rock-salt NaBr [Fm-3m], at 8 GPa; PBE; direction-averaged optical dielectric constant: 3.112; mean long-wavelength refractive index: 1.764; Δn (ne − no): 0.000; vs lab value: NaBr (B1, Fm-3m) at ambient pressure: refractive index = 1.6412 (at 589 nm); NaBr (Fm-3m) at ambient pressure: electronic permittivity = 2.6 (table mostly at 300 K)